crystal  symmetry  system  method  remark  electron affinity (EA) [eV]
ThCs2Cl6  No. 225  (111) surface, d_slab = 6.2 Å  TASK  -  1.62
CuC4NH3I  No. 2  isolated sheet, 2 ML  mBEEF  -  3.70
ordered Cd0.5Hg0.5S  No. 122  (110) surface, d_slab = 4.1 Å  r2SCAN  -  4.04
In8Te2Se3S3  -  isolated sheet  PBEsol  doubtful  4.24
GaNiF6  No. 148  (10-10) surface, d_slab = 7.1 Å  PBEsol  -  8.48
tungsten telluride (WTe2)  No. 187  isolated sheet, 3 ML  LDA+SOC  doubtful  4.07
AgCs3F4  No. 71  (100) surface, d_slab = 6.0 Å  HSE06  -  1.42
strontium lanthanum gallate (SrLaGaO4)  No. 107  (100) surface, d_slab = 9.6 Å  r2SCAN  -  1.51
SrO2  Immm  (100) surface, 6.3 Å film  r2SCAN  -  1.21
CdHgTe2  P3m1  (11-20) surface, 9.2 Å film  r2SCAN  -  3.97
CaYSe2F  P4/nmm  (100) surface, 4.0 Å film  r2SCAN  -  3.47
Ga3In3SSe5  No. 8  isolated sheet, thickness 1 layer  mBEEF  -  4.25
Ag2BaSiSe2Te2  No. 42  (110) surface, d_slab = 14.5 Å  PBEsol+SOC  -  3.92
PtSnS2Te2  No. 44  (010) surface, d_slab = 7.8 Å  WC  -  4.78
ordered Mg0.5Hg0.5S  No. 166  (11-20) surface, d_slab = 7.9 Å  PBEsol  -  4.19
CuSO4  -  sheet  SOGGA  -  6.69
Zn3S2Te  P63mc  (10-10) surface, 6.8 Å film  HSE06  -  3.69
orthorhombic calcium metaplumbate  -  (100) surface, d_slab = 11.8 Å  HSE06  -  5.31
Bi2Te3  -  neutral Bi vacancy (5-fold site) in a sheet, 30-atom cell  HSE12  -  3.91
Cd3Mg2S4Se  No. 160  (11-20) surface, d_slab = 6.2 Å  MS-PBEl  -  3.36
SrBaSi  No. 216  (110) surface, d_slab = 5.5 Å  HSE06  -  2.06
TiHf3S3Se5  -  isolated sheet  HSE06  -  5.12
RbNa2SbO4  I-42m  (100) surface, 14.9 Å film  HSE12s  -  3.22
ZnSrOTe  No. 36  (100) surface, d_slab = 10.6 Å  HISS  -  2.21